| Formula | Space group | Case | Theory | Remark | Result |
|---|---|---|---|---|---|
| tetragonal AlGaNiPd | P4mm | - | SevenNet-l3i5 (machine-learned potential) | doubtful: it relaxed to a cell whose proportions differ from the given one's by over 8% | lowest optical-branch frequency at the BZ center (negative for an imaginary mode) 70.76 cm⁻¹ |
| RbBe2BO3F2 | R32 | - | PBEsol | without LO-TO splitting | highest phonon wavenumber at q = 0 (without LO–TO splitting) 1291 cm⁻¹ |
| GaAl3SbAs3 | R3m | -3.6% uniaxial strain along [1-100] | HSE06 | - | computed E_g 0.62 eV |
| YSbV2O8 | P2 | - | LAK | - | computed E_g 2.55 eV |